Computed values

crystal & symmetry & functional & net magnetization [μB/atom] \\
\hline
LuMgPt$_2$Bi$_2$ intermetallic & P$\bar{4}$m2, tetragonal & r2SCAN+rVV10 & 0.00 \\
Mg$_4$B$_6$O$_{13}$ & I$\bar{4}$3m, cubic & r2SCAN & 0.00 \\
magnesium tantalum nitride Mg$_2$TaN$_2$ & R$\bar{3}$m, rhombohedral & r2SCAN+rVV10 & 0.00 \\
HgSiO$_3$ & R$\bar{3}$, rhombohedral & r2SCAN0 & 0.00 \\
platinum silver hydride Pt$_2$Ag$_5$H$_4$ & Cmmm, orthorhombic & r2SCAN+D4 & 0.00 \\
WOs3 & P63/mmc & r2SCAN & 0.00 \\
beta-gallium sesquioxide & - & HSE06+D3 & 0.00 \\
zinc iron fluoride Zn$_2$FeF$_6$ & C2/m, monoclinic & r2SCAN+U & 0.00 \\
AlN & P6422 & r2SCAN & 0.00 \\
titanium niobium nitride Ti$_3$NbN$_4$ & R3m, rhombohedral & r2SCAN & 0.00 \\
FeTlO₃ & Pnma & r2SCAN+U & 0.00 \\
NiZnAl$_4$ intermetallic & P4/nbm, tetragonal & r2SCAN & 0.00 \\